First-principles data

* YAG (Y3Al5O12) (Ia-3d), interstitial Fe, in the growth that favours it most, with chemical potentials relative to the elements of 0 eV for Fe: r2SCAN with HSE06 band edges (remark: a lower state may be missing; the defect may not keep this charge in a larger cell; an unsure finite-size correction; not checked against measurements) formation energy (charge +5, Fermi level at VBM) -4.89 eV
* sphalerite zinc telluride, Ar$_\text{i}$, dopant-favourable growth limit, μ_Ar − μ_Ar(elemental) = 0 eV: r2SCAN+rVV10 with HSE06 band edges (remark: a lower state may be missing; not checked against measurements) formation energy (charge 0, Fermi level at VBM) 2.83 eV, defect formation energy at mid-gap 2.83 eV
* C-type scandium oxide, Ir$_\text{Sc}$, Wyckoff 8a site with 6 O neighbours, mean distance 2.12 Å, under the most favourable growth conditions, Δμ_Ir = 0 eV and Δμ_Sc = -7.52 eV relative to the elemental phases: r2SCAN with HSE06 band edges (remark: an unsure finite-size correction; not checked against measurements) formation energy (charge -4, Fermi level at VBM) 19.84 eV
* zinc-blende InSb (F-43m), Pb on In's site, in the growth that favours it most, with chemical potentials relative to the elements of -0.07 eV for Pb and -0.41 eV for In: r2SCAN+rVV10 with HSE06 band edges + a hydrogenic model with r2SCAN's band mass (remark: an unsure finite-size correction; not checked against measurements) formation energy (charge 0, Fermi level at VBM) 0.59 eV